Computed values

[r²SCAN] SnO2 (0001) surface (space group P3221), slab thickness = 8.5 Å: electron affinity (EA) = 5.67 eV; vs observed: SnO2 (P42/mnm): electron affinity = 4.8 eV
[r²SCAN] GaAl3N3P (space group P3m1), (11-20) surface, 5.0 Å film: electron affinity (EA) = 3.85 eV
[HSE03] CdS, (11-20) thin film, with a thickness of about 8 Å: electron affinity (EA) = 3.90 eV
[PBE+D3(BJ)] Bi4SeTe5 (space group P2/m), nanosheet, 1L: electron affinity (EA) = 4.43 eV
[r²SCAN] cubic BSb (110) surface, slab thickness = 7.4 Å: electron affinity (EA) = 4.54 eV
[LDA] In3As2Sb (11-20) surface (space group P3m1), slab thickness = 8.8 Å: electron affinity (EA) = 4.08 eV
[PBEsol] Pb2SSe (100) surface (space group P4/nmm), slab thickness = 8.6 Å: electron affinity (EA) = 3.54 eV
[WC] alpha-quartz SiO2 (space group P3221), (0001) surface, 7.3 Å film: electron affinity (EA) = 4.30 eV; vs observed: SiO2 (amorphous): electron affinity = 0.9 eV (300 K, approximate)